Computed values

Within a mean-field microkinetic model on r2SCAN+rVV10//rev-vdW-DF2 (worse than guessing on published processes), AB-type thermal ALD of Ru on Ru(0001) (A = CpRu(CO)2Me, B = O2) (doses: 10 Pa for 2 s then 100 Pa for 10 s, with 5 s purges) (remark: this model missed its lab check; the model has no sink for the precursor's carbon, so any that stays limits growth; no growth of Ru, with solid C favoured; that may be false, as this functional puts deposition too far uphill) is found to have a net growth per cycle of ruthenium at a deposition temperature of 100 °C of 0.00 atoms/nm² and a net growth per cycle of ruthenium at a deposition temperature of 200 °C of 0.00 atoms/nm². Within a mean-field microkinetic model on optB88-vdW//rev-vdW-DF2 (worse than guessing on published processes), thermal ALD of RuSi on Ru/Si-terminated CsCl-type RuSi(110) from Ru(Me-amd)2(CO)2, then SiH3N(CH3)2 (doses: 10 Pa for 2 s then 100 Pa for 10 s, with 5 s purges, Me-amd: N,N'-dimethylacetamidinate) (remark: this model missed its lab check; growth from the precursor alone may be false; the model has no sink for the precursor's carbon, so any that stays limits growth; no growth of RuSi, with solid Si3N4 favoured; that may be false, as this functional puts deposition too far uphill; not yet steady) is found to have a net growth per cycle of ruthenium at a deposition temperature of 200 °C of 0.00 atoms/nm² and a net growth per cycle of silicon at a deposition temperature of 200 °C of 0.0062 atoms/nm².